Computed values

r²SCANh gives RbCd4P2As in R-3m (+1.5% biaxial strain in the (0001) plane) a volume of 26.4 Å³ per atom.
MACE-MPA-0 (machine-learned potential) predicts that SnInRbBr6 in P312 has a volume of 41.8 Å³ per atom.